DFT results

formula & symmetry & system & functional & remark & result \\
\hline
Bi$_{2}$TaSbO$_{8}$ & Cm & under biaxial strain of +0.75% in the (010) plane & DFT-PBE & doubtful & hole mass (harmonic mean over directions) 1.534 m_e \\
AgAlOSe & Pmm2 & at 0.5 GPa & revPBE+D3(BJ) & doubtful & density of states within about 0.2 eV of the Fermi level 0.124 states/eV per atom \\